Computed values

When BiGaO3 (R3c, #161) is calculated with r²SCAN (remark: without LO-TO splitting), the top optical phonon is 690 cm-1. We ran r²SCANh on ZnMoN2 (P6_3/mmc, #194) (remark: without LO-TO splitting) and found that its top optical phonon is 756 cm-1. When grossite (CaAl4O7) is calculated with r²SCAN (remark: without LO-TO splitting), the top optical phonon is 945 cm-1. We ran r²SCAN on Li2TiS3 (P-1) (remark: without LO-TO splitting) and found that its top optical phonon is 390 cm-1. When LiGaTi2O6 (C2/m) is calculated with r²SCAN (remark: without LO-TO splitting), the top optical phonon is 643 cm-1. When V2Mo2O11 (R-3m, #166) is calculated with r²SCAN+rVV10 (remark: without LO-TO splitting), the top optical phonon is 1028 cm-1. We ran r²SCAN on LiNbO3-type ZnTiO3 (R3c) (remark: without LO-TO splitting) and found that its top optical phonon is 783 cm-1. We ran r²SCAN+rVV10 on Tl4BaSe7 (Pmn2_1, #31) (remark: without LO-TO splitting) and found that its top optical phonon is 211 cm-1. We ran HSE on CaLa2ZnTi2O9 (P2_1/c, #14) (remark: without LO-TO splitting) and found that its top optical phonon is 759 cm-1. When LiAlTiO4 (Imma, #74) is calculated with r²SCANh (remark: without LO-TO splitting), the top optical phonon is 713 cm-1. We ran HSEsol on PbLa2Se4 (I-42d, #122) (remark: without LO-TO splitting) and found that its top optical phonon is 174 cm-1. We ran r²SCANh on La3Ga5O12 (Ia-3d, #230) (remark: without LO-TO splitting) and found that its top optical phonon is 713 cm-1.